amorphous SiO2 with 4.1 OH per nm², band of the Si-O stretch of OH bonded to Si (the lower in wavenumber of 2 such; one mode per cell) at the reacting site before the step O-H* + O-Si(nPr)Cl2* → (O)2Si(nPr)Cl* + HCl (earlier: Si(nPr)Cl3 binds at O-H and loses Cl as HCl), 1.5 nm² cell by PBEsol (remark: not checked against measurements; one small patch, and a learned potential made the glass; rough, from few k-points) => IR band intensity per simulation cell (sum over both field directions parallel to the surface) 340 km/mol